First-principles data

With HSE06, we obtain for a Si dangling bond (backed by two C and one N) with added H near the interface of nitrided SiO2 on 4H-SiC(11-20) (0.7 Å into the 4H-SiC from interface 1) (remark: one site in one model; shallow levels aren't counted; a lower structure may be missing) a thermodynamically stable charge state over the entire 4H-SiC band gap of 0.00 e.